Calculated properties

Calculations on holes in As2O8SiSr (C2/m, monoclinic) with r²SCAN + spin-orbit coupling yield a thermoelectric power (TEP) at 600 K with doping of 1e+18 per cubic centimetre of 750 μV/K, a thermoelectric power (TEP) at 600 K with doping of 1e+19 per cubic centimetre of 552 μV/K, a thermoelectric power (TEP) at 600 K with doping of 1e+20 per cubic centimetre of 354 μV/K and a thermoelectric power (TEP) at 600 K with doping of 1e+21 per cubic centimetre of 160 μV/K.
Calculations on electron transport in BaO3Sn2 (Imma, orthorhombic) with r²SCAN + spin-orbit coupling (remark: The undoped crystal's own electrons and holes change the coefficient by 10 μV/K or more up to 10¹⁸ per cm³ at 900 K, and the second set's often at heavier doping and lower temperature too. Those values hang on the gap, and on giving electrons and holes the same relaxation time. r2SCAN usually makes a gap too narrow. HSE06 gives these bands a gap of 1.28 eV) yield a thermoelectric power (TEP) at 600 K with doping of 1e+18 per cubic centimetre of -548 μV/K, a thermoelectric power (TEP) at 600 K with doping of 1e+19 per cubic centimetre of -351 μV/K, a thermoelectric power (TEP) at 600 K with doping of 1e+20 per cubic centimetre of -168 μV/K and a thermoelectric power (TEP) at 600 K with doping of 1e+21 per cubic centimetre of -46 μV/K.
With HSE06 + spin-orbit coupling, we obtain for electrons in SnP3 (R-3m) a thermoelectric power (TEP) at 600 K with doping of 1e+18 per cubic centimetre of 5 μV/K, a thermoelectric power (TEP) at 600 K with doping of 1e+19 per cubic centimetre of 5 μV/K, a thermoelectric power (TEP) at 600 K with doping of 1e+20 per cubic centimetre of 5 μV/K and a thermoelectric power (TEP) at 600 K with doping of 1e+21 per cubic centimetre of 7 μV/K.
Calculations on holes in NiRuSb2Ti2 (I-42d, tetragonal) with r²SCAN + spin-orbit coupling (remark: The undoped crystal's own electrons and holes change the coefficient by 10 μV/K or more up to 10¹⁹ per cm³ at 600 K and up to 10²⁰ at 900 K, and the second set's often at heavier doping and lower temperature too. Those values, of which some even have their sign reversed, hang on the gap, and on giving electrons and holes the same relaxation time. HSE06 gives these bands a gap of 0.75 eV) yield a thermoelectric power (TEP) at 600 K with doping of 1e+18 per cubic centimetre of 178 μV/K, a thermoelectric power (TEP) at 600 K with doping of 1e+19 per cubic centimetre of 440 μV/K, a thermoelectric power (TEP) at 600 K with doping of 1e+20 per cubic centimetre of 282 μV/K and a thermoelectric power (TEP) at 600 K with doping of 1e+21 per cubic centimetre of 152 μV/K.
With HSE06 + spin-orbit coupling, we obtain for holes in O6Rh2Te (P42/mnm, tetragonal) a thermoelectric power (TEP) at 600 K with doping of 1e+18 per cubic centimetre of 792 μV/K, a thermoelectric power (TEP) at 600 K with doping of 1e+19 per cubic centimetre of 594 μV/K, a thermoelectric power (TEP) at 600 K with doping of 1e+20 per cubic centimetre of 396 μV/K and a thermoelectric power (TEP) at 600 K with doping of 1e+21 per cubic centimetre of 199 μV/K.
With r²SCAN + spin-orbit coupling, we obtain for holes in BaCdFSb (P4/nmm, tetragonal) (remark: The undoped crystal's own electrons and holes change the coefficient by 10 μV/K or more up to 10¹⁹ per cm³ at 600 K and up to 10¹⁹ at 900 K, and the second set's often at heavier doping and lower temperature too. Those values, of which some even have their sign reversed, hang on the gap, and on giving electrons and holes the same relaxation time. r2SCAN usually makes a gap too narrow. HSE06 gives these bands a gap of 0.65 eV) a thermoelectric power (TEP) at 600 K with doping of 1e+18 per cubic centimetre of 59 μV/K, a thermoelectric power (TEP) at 600 K with doping of 1e+19 per cubic centimetre of 326 μV/K, a thermoelectric power (TEP) at 600 K with doping of 1e+20 per cubic centimetre of 160 μV/K and a thermoelectric power (TEP) at 600 K with doping of 1e+21 per cubic centimetre of 69 μV/K.
Calculations on holes in Ti3Sn2O10 (Cmm2) with r²SCAN + spin-orbit coupling yield a thermoelectric power (TEP) at 600 K with doping of 1e+18 per cubic centimetre of 656 μV/K, a thermoelectric power (TEP) at 600 K with doping of 1e+19 per cubic centimetre of 458 μV/K, a thermoelectric power (TEP) at 600 K with doping of 1e+20 per cubic centimetre of 264 μV/K and a thermoelectric power (TEP) at 600 K with doping of 1e+21 per cubic centimetre of 96 μV/K.
Calculations on holes in BaAuSe3 (P21/m) with r²SCAN + spin-orbit coupling (remark: The undoped crystal's own electrons and holes change the coefficient by 10 μV/K or more up to 10²¹ per cm³ at 300 K, up to 10²¹ at 600 K and up to 10²¹ at 900 K, and the second set's often at heavier doping and lower temperature too. Those values, of which some even have their sign reversed, hang on the overlap, and on giving electrons and holes the same relaxation time. r2SCAN can close a real gap. HSE06 gives these bands no gap) yield a thermoelectric power (TEP) at 600 K with doping of 1e+18 per cubic centimetre of 1 μV/K, a thermoelectric power (TEP) at 600 K with doping of 1e+19 per cubic centimetre of 1 μV/K, a thermoelectric power (TEP) at 600 K with doping of 1e+20 per cubic centimetre of 0 μV/K and a thermoelectric power (TEP) at 600 K with doping of 1e+21 per cubic centimetre of -10 μV/K.